DFT results

With transition-state theory on RPBE with r²SCAN+rVV10's prefactor, we obtain for a single Co adatom on Cu(100) with Ir in a quarter of its top layer (remark: not checked against measurements; the adatom is partly embedded, or the surface buckles under it; the added element's arrangement is assumed) a jump rate per path along the easiest diffusion direction at 25 °C of 36000 s⁻¹, a jump rate per path along the easiest diffusion direction at 100 °C of 1.5e+06 s⁻¹, a jump rate per path along the easiest diffusion direction at 250 °C of 1.1e+08 s⁻¹ and a jump rate per path along the easiest diffusion direction at 400 °C of 1.1e+09 s⁻¹.